Calculated properties

r²SCAN gives CeCo2Ge2 in I4/mmm (NSP calculation) a density of 8.35 g/cm³, a cohesive energy of 4.72 eV/atom and a states at Fermi level of 0.99 per eV per atom.
r²SCAN gives the (20-21) surface of Ti6ZnGa in P-6m2 a surface energy of 1.86 J/m².